DFT results

* Cd₄SSe₂Te (I4̄, No. 82): r2SCAN direction-averaged hole mass mh (harmonic mean) 0.249 m0, isotropic shear modulus μ (Hill approximation) 15.24 GPa, polycrystalline Young's modulus (Hill) 41.52 GPa, elastic stiffness constant C11 62.21 GPa, elastic stiffness constant C12 44.51 GPa, elastic stiffness constant C13 44.42 GPa